First-principles data

compound	symmetry	theory	enthalpy of formation [eV/atom]
Ba$_4$N$_2$FCl	R-3m, rhombohedral	DFT (LDA)	-2.09